Simulation summary

| Compound | Space group | Case | Method | Remark | Result |
|---|---|---|---|---|---|
| Σ3 (111)[1-10] symmetric tilt grain boundary in bcc W | - | 30-site bicrystal supercell, smallest width 4.5 Å, 14 Å between boundaries, stretched along the boundary normal at 0 K with lateral dimensions fixed, 520 eV energy cutoff | r²SCAN | not checked against measurements; usually a few % past an instability | maximum normal stress in a first-principles tensile test 46.6 GPa |
| interstitial C at the Σ3 (111)[1-10] symmetric tilt grain boundary in bcc Mo | - | one C atom per 0.17 nm² of boundary, pulled along its normal at 0 K with the lateral lattice held, 30-site bicrystal 4.5 Å across at its narrowest with boundaries 14 Å apart | PBEsol | not checked against measurements; a rearranged structure's, as it gave way in part first, so it may depend much on the loading steps; usually a few % past an instability | maximum normal stress in a first-principles tensile test 41.1 GPa |
| Si | No. 227 | periodically ordered alloy containing 1 Pb_Si per 16 Si lattice sites, F4̄3m Si₁₅Pb cell, zero net charge, [111] tensile loading, transverse and shear stresses relaxed | PBEsol | not checked against measurements; earlier instabilities weren't tested | ideal tensile strength σ_ideal at the first Cauchy stress maximum 16.8 GPa; nominal tensile strain at the stress maximum 16.7 %; relative change in theoretical tensile strength σth vs. the pure host -17.0 % |
| Ge | Fd-3m | ordered alloy with Si on 1 of 2 Ge sites, neutral GeSi cell of symmetry F-43m, in tension along [111], other stresses relaxed | r²SCAN | not checked against measurements; earlier instabilities weren't tested | ideal tensile strength σ_ideal at the first Cauchy stress maximum 17.9 GPa; nominal tensile strain at the stress maximum 17.5 %; relative change in theoretical tensile strength σth vs. the pure host 23.1 % |
| BaTiO3 | P4mm | tetragonal perovskite structure, in tension along [110], other stresses relaxed | r²SCAN | this method missed its lab check; in r2SCAN the structure is unstable, or nearly so, even before it's strained; another distortion may set in much earlier; earlier instabilities weren't tested | ideal tensile strength σ_ideal at the first Cauchy stress maximum 51.5 GPa |
| MgO | Fm-3m | in tension along [110], other stresses relaxed | r²SCAN | this method missed its lab check; in r2SCAN an instability sets in before the peak | ideal tensile strength σ_ideal at the first Cauchy stress maximum 35.1 GPa; ideal strength to Young's modulus ratio 0.104 |
| Al₃Sc | No. 221 | L1_2 phase, under uniaxial tensile stress along [111] | PBEsol | the same calculation in r2SCAN missed its lab check | ideal tensile strength σ_ideal at the first Cauchy stress maximum 16.2 GPa |
| LiTaO3 | R3c | LiNbO3-type structure, in tension along [10-10], other stresses relaxed | HSE06 on r²SCAN geometries | the same calculation in r2SCAN missed its lab check | ideal tensile strength estimated at the r2SCAN peak strain 12.3 GPa |